Calculated properties

formula & symmetry & case & method & remark & result \\
\hline
amorphous In-Ga-Zn-O (In:Ga:Zn = 2:1:3) & - & O atom (bonded to 3 In; 2.67 Å from the defect) at interstitial H (charge -1; as H on metal; nearest metals In at 1.9 Å, In at 2.0 Å, In at 3.0 Å, Zn at 3.5 Å and Zn at 3.6 Å) & HSE06 on r2SCAN geometries & such values missed their lab check; a learned potential made the glass; usually not the lowest form at this charge; includes a lasting rearrangement of the glass & ¹⁷O quadrupolar coupling constant C_Q 5.65 MHz \\
HfO₂ & Pca2₁, orthorhombic & magnesium dopant on a hafnium site (Mg_Hf), charge -1, spin 1/2, about C1 symmetry, nucleus: Hf with 7 O at 2.02 to 2.24 Å, 2.24 Å from the atom with the most spin & HSE06 & this charge is never the stable one; the electron may be partly the host's own; the isotropic part lacks core polarization & ¹⁷⁷Hf isotropic hyperfine parameter a_iso -16.0 MHz; ¹⁷⁷Hf dipolar HFC A_dip (A∥ = A_iso + 2A_dip) 0.33 MHz \\